{"compound": "Rh2CoSe6", "space_group": "C2/m", "system": "(110) surface, 3.6 Å film", "method": "HSE06", "near-Fermi-level density of states (DOS, window half-width ≈ 0.2 eV) [states/eV per atom]": 0.263, "degree of spin polarisation around E_F [%]": -1.85, "largest local magnetic moment (spin contribution) [μ_B]": 1.262}
{"compound": "LaIrIn2", "space_group": "Cmcm", "system": "(010) surface, 5.1 Å film", "method": "rev-vdW-DF2", "near-Fermi-level density of states (DOS, window half-width ≈ 0.2 eV) [states/eV per atom]": 0.904}